DFT results

We ran harmonic transition-state theory on RPBE//rev-vdW-DF2 on the reaction Hf(cyclo[CCHCHCHCH])Cp(NH)Cl* → HfCp(NH)Cl* + cyclo[CCHCHCHCH]* on Hf/N-terminated HfN(100) (remark: DFT didn't follow the whole path) and found that its log10(kf/s⁻¹) at 200 °C is -0.9, its log10(kf/s⁻¹) at 300 °C is 1.3, its log10(kf/s⁻¹) at 400 °C is 2.9 and its log₁₀(k_−1/s⁻¹), reverse step, per site with θ = 1 for each reacting adsorbate, T = 300 °C is 5.4.
When a Zn atom (neighbours O at 1.93, 1.94 and 2.00 Å; H at 1.61 Å; nearest metal Zn at 2.51 Å; 1.61 Å from the defect) at an O vacancy holding one H (charge 0; as H on metal; the missing O was bonded to 1 In and 3 Zn; nearest metals Zn at 1.6 Å, In at 2.1 Å, Zn at 2.1 Å, Zn at 2.1 Å and Zn at 3.1 Å) in amorphous In-Zn oxide (In:Zn = 1:3) is calculated with LAK on r²SCAN geometries (remark: not checked against measurements; a learned potential made the glass; it may ionize in a larger cell; the isotropic part lacks core polarization; this form is never the stable one in HSE06), the ⁶⁷Zn isotropic hf coupling is 19.5 MHz, the principal value of A(⁶⁷Zn) with the smallest magnitude is 16.0 MHz, the intermediate-magnitude ⁶⁷Zn A-tensor principal component is 18.2 MHz and the principal ⁶⁷Zn hyperfine coupling constant of largest magnitude is 24.4 MHz.
We ran DFT-PBEsol on a 6-atom Pd cluster on bare rutile TiO2(110) (lowest form found, unreacted with the surface) (remark: the same calculation in r2SCAN+rVV10 missed its lab check; depends on the slab's thickness) and found that its Eb/n relative to isolated adatoms (positive = attractive) is 1.10 eV, its reaction energy for cluster(N) → cluster(N−1) + isolated adatom, all adsorbed is 1.02 eV, its E_f/atom, referenced to the bulk metal is 1.48 eV, its cluster binding energy per atom with respect to atoms in vacuum (> 0 if bound) is 2.96 eV, its dissociation energy into adsorbed 4-atom and 2-atom clusters is 1.97 eV and its dissociation energy into adsorbed 3-atom and 3-atom clusters is 2.49 eV.
When an In atom (neighbours O at 2.07, 2.07, 2.11, 2.19 and 2.22 Å; nearest metal Zn at 3.06 Å; 2.64 Å from the defect) at interstitial H (charge +1; as a hydroxyl; nearest metals In at 2.6 Å, Ga at 2.7 Å, In at 2.7 Å, In at 2.8 Å and In at 2.8 Å) in a-In–Ga–Zn–O with cation ratio In:Ga:Zn = 3:1:1 is calculated with LAK on r²SCAN geometries (remark: such values missed their lab check, which had only other elements; a learned potential made the glass), the QCC C_Q for In-115 is -178 MHz and the EFG asymmetry parameter η is 0.22.
When the band of the bend of OH bonded to Hf and Si (one mode per cell) at the reacting site after the step Hf-O-H* + GaMe3 → Hf-O-GaMe2* + CH4 (earlier: HfCl4 binds at O-H and loses Cl as HCl, then H2O replaces the grafted group's Cl with OH, releasing HCl (three times)) on α-cristobalite SiO2(101) with 4.9 single silanols per nm² (1.6 nm² cell) is calculated with r²SCAN+rVV10 (remark: such values missed their lab check in r2SCAN+rVV10; the product may have lower forms), the harmonic frequency ω is 992 1/cm.
When a gallium-on-arsenic antisite defect paired with a vacant arsenic site (Ga(As)–Va(As)) in GaAs (charge +2, spin 1/2, about Cs symmetry, nucleus: Ga with 1 Ga at 2.35 Å and 2 As at 2.43 to 2.44 Å, 2.35 Å from the atom with the most spin) is calculated with PBEsol on HSE06 geometries (remark: probably depends on the cell's size), the Voronoi atomic spin population ρ is 0.001 electrons.
When the gas-phase dissociative ionization e⁻ + Fe(chd)(CO)3 → Fe(CO)3⁺ + chd + 2 e⁻ (chd: 1,3-cyclohexadiene) is calculated with PBE0-D3(BJ)//ωB97X-D3(BJ) (remark: not checked against measurements), the thermochemical threshold at 0 K is 9.38 eV.
When a C atom (bonded to H and 2 C; one of 4 alike) of intact adsorbed MgCp2 on bare, unpassivated (-111) surface of the monoclinic polymorph of HfO2 (coverage 0.76 per nm²) is calculated with r²SCAN ΔSCF on r²SCAN+rVV10 geometries (remark: not checked against measurements; partly dissociated, with a bond stretched by over 18%), the shift in carbon 1s binding energy from that of carbon bonded to H, 2 C and Mg in gaseous bis(cyclopentadienyl)magnesium is -0.81 eV, the C 1s initial-state shift with respect to C bound to H, 2 C and Mg in the gas-phase MgCp2 molecule is 0.65 eV and the final-state effect on the C 1s BE shift, referenced to C bonded to H, 2 C and Mg in the gas-phase MgCp2 molecule is -1.46 eV.